First-principles data

We ran DFT (PBE) on Ta3GeS4O (P-6m2) and found that its formation enthalpy is -0.39 eV atom⁻¹.

We ran DFT (PBE) on orthorhombic BiInAg6 (Pmm2) and found that its formation enthalpy is 0.00 eV atom⁻¹.

We ran DFT (PBEsol) on HfTa2TiO8 (Cmm2) and found that its formation enthalpy is -3.03 eV atom⁻¹.

When monoclinic Al2GaBN4 (Pm) is calculated with revPBE+D3(BJ) (remark: doubtful: it includes the strain energy of another functional's geometry), the formation enthalpy is -0.99 eV atom⁻¹.

As measured, Si2N2O (Cmc21) has a formation enthalpy of -887.5 kJ/mol (sinoite, 298.15 K). When orthorhombic Si2N2O (Cmc2_1) is calculated with DFT (PBEsol), the formation enthalpy is -1.77 eV atom⁻¹.

We ran PET-OMat-S (machine-learned potential) on trigonal NbMnP2 (P-3m1) and found that its formation enthalpy is -0.72 eV atom⁻¹.

We ran MACE-MPA-0 (machine-learned potential) on orthorhombic Al2ScLaO6 (Imm2) and found that its formation enthalpy is -3.37 eV atom⁻¹.

When orthorhombic Al6GaPAs6 (Imm2) is calculated with PET-MAD-S 1.6 (machine-learned potential), the formation enthalpy is -0.61 eV atom⁻¹.

When NiAgIn (P3m1) is calculated with DFT (PBEsol), the formation enthalpy is -0.02 eV atom⁻¹.

We ran TPSS on tetragonal FeRuY2Si2 (P-4m2) (remark: doubtful: it includes the strain energy of another functional's geometry) and found that its formation enthalpy is -0.73 eV atom⁻¹.

When orthorhombic MoHfSi (Pnma) is calculated with SevenNet-l3i5 (machine-learned potential), the formation enthalpy is -0.73 eV atom⁻¹.

We ran DFT-LDA on hexagonal Al2SeS (P-6m2) and found that its formation enthalpy is -0.81 eV atom⁻¹.

When a 2D sheet of WNbSe4 is calculated with rev-vdW-DF2, the formation enthalpy is -0.60 eV atom⁻¹.

We ran DFT-LDA on SbB7P8 (P-6m2) (remark: doubtful: it includes the strain energy of another functional's geometry) and found that its formation enthalpy is 0.36 eV atom⁻¹.

As measured, GeSb2Te4 (phase not stated) has a formation enthalpy of -92 kJ/mol. We ran DFT-LDA on tetragonal GeSb2Te4 (I-4m2) and found that its formation enthalpy is 0.03 eV atom⁻¹.

We ran revPBE on tetragonal TaRuBa2O6 (P4/mmm) (remark: doubtful: it includes the strain energy of another functional's geometry) and found that its formation enthalpy is -2.26 eV atom⁻¹.

When NbCo3 (phase not stated) is measured, the formation enthalpy is -14.1 kcal/mol (298 K). When L12 NbCo3 (Pm-3m) is calculated with DFT (PBEsol), the formation enthalpy is -0.21 eV atom⁻¹.

When tetragonal TiHfC2 (P4/mmm) is calculated with DFT (PBE), the formation enthalpy is -0.87 eV atom⁻¹.

We ran optB88-vdW on tetragonal Zr2BiKO6 (P4/mmm) and found that its formation enthalpy is -2.96 eV atom⁻¹.

Measurements on CoSi2 (Fm-3m) find a formation enthalpy of -24.6 kcal/mol, or -0.356 eV/atom (298 K). We ran DFT (PBE) on fluorite-type CoSi2 (Fm-3m) and found that its formation enthalpy is -0.45 eV atom⁻¹.

We ran PET-MAD-S 1.6 (machine-learned potential) on orthorhombic AlB3N4 (Imm2) (remark: doubtful: it includes the strain energy of another functional's geometry) and found that its formation enthalpy is -0.98 eV atom⁻¹.

When orthorhombic MoW2O9 (Cmmm) is calculated with DFT (PBEsol) (remark: doubtful: it includes the strain energy of another functional's geometry), the formation enthalpy is -2.06 eV atom⁻¹.

When HfNb2VC4 (R3m) is calculated with PET-OMat-S (machine-learned potential), the formation enthalpy is -0.60 eV atom⁻¹.

When hexagonal LiNaS2 (P-6m2) is calculated with DFT (PBE) (remark: doubtful: it includes the strain energy of another functional's geometry), the formation enthalpy is -0.85 eV atom⁻¹.

When orthorhombic MoTaCN (Pmm2) is calculated with SCAN (remark: doubtful: it includes the strain energy of another functional's geometry), the formation enthalpy is -0.63 eV atom⁻¹.

When tetragonal MoWSe6 (P4/mmm) is calculated with BLYP (remark: doubtful: it includes the strain energy of another functional's geometry), the formation enthalpy is 0.12 eV atom⁻¹.

We ran DFT (PBEsol) on rhombohedral Ge2Si3 (R3m) and found that its formation enthalpy is 0.02 eV atom⁻¹.

When tetragonal Al3Co3Ni2 (P4mm) is calculated with DFT (PBEsol), the formation enthalpy is -0.22 eV atom⁻¹.

When cubic AgNiAu2 (F-43m) is calculated with DFT-LDA, the formation enthalpy is 0.13 eV atom⁻¹.

We ran DFT (PBE) on trigonal SnSi2C3 (P3m1) and found that its formation enthalpy is 0.23 eV atom⁻¹.

We ran DFT (PBE) on trigonal HfTaC2 (P-3m1) and found that its formation enthalpy is -0.40 eV atom⁻¹.

We ran MACE-MPA-0 (machine-learned potential) on monoclinic Ir2GeSi (P2_1/m) and found that its formation enthalpy is -0.52 eV atom⁻¹.